First-principles data

Calculations on a neutral Hf vacancy (site 1 of 2) in Hf2SnS4Se2 in Cm (27-atom cell) with LDA yield a theoretical max. energy gap near E_F of 0.593 eV and a theoretical gap between the highest occupied and lowest unoccupied levels of 0.017 eV.
Calculations on a slab cut parallel to the (101) plane of V2Fe3Al (thickness ≈ 11 Å, indexed as {310} in the underlying cubic cell) with PBEsol yield a magnetic moment of 0.13 μ_B/atom.